First-principles data

1. Ga3AlB4N8 (space group Cm), neutral Ga vacancy (site 1 of 2), 32-atom cell, from the pure elements: LDA (remark: doubtful: it includes the strain energy of another functional's geometry) formation energy 6.0 eV